First-principles data

Ni3RuTaTi (space group R3m, No. 160) by HSE06 => theoretical energy gap 0.00 eV
NaSrHgBi (space group F-43m) by HSE06 => theoretical energy gap 0.60 eV
BiRu2Sb (space group Pmc2_1, No. 26), (1,1) superlattice by r2SCAN => theoretical energy gap 0.00 eV
FeCoYSiGe (space group P-4m2, No. 115), (1,1) superlattice by r2SCAN-L => theoretical energy gap 0.00 eV
Ni3CuRhTa (space group R3m, No. 160) by HSE06 => theoretical energy gap 0.00 eV
Hf2Zr2CuZnGa2 (space group R3m), 4 + 4 superlattice by optB88-vdW => theoretical energy gap 0.00 eV
NbTaTi2 (space group Pmm2, No. 25), (1,1) superlattice by HSE06 => theoretical energy gap 0.00 eV
TiMoCN (space group P-3m1) by HSE06 => theoretical energy gap 0.00 eV
NiCrMo (space group Imma, No. 74) by r2SCAN-L => theoretical energy gap 0.00 eV
AlCo4Mn2Ge (space group P4/mmm, No. 123), (1,1) superlattice by PBEsol+DMFT => theoretical energy gap 0.00 eV
Zn2Ni2SrBaSi2Ge2 (space group P2, No. 3), (2,2) superlattice by PBEsol => theoretical energy gap 0.00 eV
Pt2IrMn (space group P4/mmm, No. 123) by HSE06 (remark: not the ground state) => theoretical energy gap 0.00 eV
Pd3Sn (space group Pmmn) by PBEsol => theoretical energy gap 0.00 eV
VMn2Si (space group F-43m, No. 216) by HSE03 (remark: doubtful) => theoretical energy gap 0.00 eV
Sn2Ni2CaSrGe4 (space group Amm2, No. 38), (1,1) superlattice by SCAN => theoretical energy gap 0.00 eV
TiZrHfN (space group Cm, No. 8), (1,1) superlattice by r2SCAN => theoretical energy gap 0.00 eV
NaLiB2C2 (space group P-6m2), 4 + 4 superlattice by PBE0@PBE => theoretical energy gap 2.37 eV
TiY3O (space group Pm-3m, No. 221) by PBEsol+DMFT => theoretical energy gap 0.00 eV
Ti2Fe4SiGe (space group P4/mmm, No. 123), (3,3) superlattice by HSE06 => theoretical energy gap 1.89 eV
SiGeO4 (space group P222_1, No. 17), (2,2) superlattice by r2SCANh => theoretical energy gap 6.24 eV
Zn4S2TeSe (space group I-4, No. 82), (1,1) superlattice by RS-DDH => theoretical energy gap 2.42 eV
Ti2CoRhCu2 (space group Amm2), 1 + 1 superlattice by vdW-DF2 => theoretical energy gap 0.00 eV
FeWTa2 (space group P4/mmm, No. 123) by HSE12s => theoretical energy gap 0.00 eV
B19 AuTi martensite by HISS => theoretical energy gap 0.00 eV